ordered MgS₀.₅Se₀.₂₅Te₀.₂₅ (P3m1), (11-20)-oriented surface, film thickness 6.3 Å
functional: DFT (PBEsol)
E_vac − E_VBM: 5.74 eV

H₂Mg₂O₃ (P-3m1), two-dimensional crystal, 2L
functional: PBE0@PBE
E_vac − E_VBM: 5.53 eV